Calculated properties

compound & system & functional & result \\
\hline
gaseous Hf(tBu)Cl3⁺ & doublet, cation of: (tert-butyl)trichlorohafnium & ωB97X-D3(BJ) & Hf Hirshfeld charge 0.69 e; Hirshfeld charge of the tBu ligand 0.60 e; Hirshfeld charge on each Cl atom -0.10 e; Hirshfeld spin population ρ$_{spin}$(Hf) 0.17; Hirshfeld spin population on the tert-butyl ligand 0.80; min. Hirshfeld spin on one Cl atom 0.00 \\
gaseous Hf(OH)2⁻ & doublet, anion of: dihydroxohafnium & ωB97X-D3(BJ) & Hf Hirshfeld charge -0.33 e; Hirshfeld charge on each OH ligand -0.34 e; Hirshfeld spin population ρ$_{spin}$(Hf) 0.99; spin population of each hydroxido ligand (Hirshfeld) 0.00 \\